1. a-InGaZnO4 (low density, 5.53 g/cc), Zn atom (bonded to 4 O; 3.58 Å from the defect) at an O vacancy holding one H (charge +1; as H on metal; the missing O was bonded to 2 In and 1 Ga; nearest metals Ga at 2.0 Å, In at 2.1 Å, In at 2.7 Å, Ga at 3.0 Å and Zn at 3.3 Å): HSE06 on r²SCAN geometries (remark: such values missed their lab check; a learned potential made the glass) electric quadrupole interaction constant C_Q(⁶⁷Zn) -27.3 MHz